Calculations on monoclinic Sc8Te3Se9 (C2, monoclinic) with DFT-PBEsol yield a formation energy referenced to the Fddd phases of Sc2Te3 and Sc2Se3 of 14.78 meV/atom. With hybrid DFT (HSE06), we obtain for triclinic Sc8Te7Se5 (P1, triclinic) a formation energy referenced to the Fddd phases of Sc2Te3 and Sc2Se3 of 22.79 meV/atom.